First-principles data

GW (G0W0 from PBE) gives ordered Cd0.25Mg0.5Zn0.25S0.75Se0.25 (Cm, monoclinic) a calculated bandgap energy of 3.21 eV. r²SCAN gives CaMnTe2 (C2/m) (remark: doubtful: it includes the strain energy of another functional's geometry) a formation energy of -1.18 eV/atom.